First-principles data

crystal, method, ΔH_diss(298 K) of the bond [kJ mol⁻¹], Gibbs free energy of reaction at 298 K and 1 bar [kJ mol⁻¹], Gibbs free energy of reaction at 500 K and 1 bar [kJ mol⁻¹], Gibbs free energy of reaction at 700 K and 1 bar [kJ mol⁻¹]
the gas-phase reaction Ti(CF3)Cl3 → TiCl3 + CF3, ωB97M-V//PBE0-D3(BJ), 181.2, 129, 92, 56